Simulation summary

| Formula | Space group | System | Functional | DOS within ~0.4 eV of E_F [states/eV per atom] |
|---|---|---|---|---|
| Ir2 Pd1 Y4 | #12 | - | vdW-DF-C09 | 0.540 |
| Mo1 N1 | #194 | Au atom occupying a Mo lattice site (site 2 of 2), on 1 of 16 sublattice sites | N12 | 0.462 |
| hcp Ru | - | - | PBEsol+SOC | 0.824 |
| Al2 B7 C1 Mo2 | #42 | near configuration | DFT-HSE06 | 0.213 |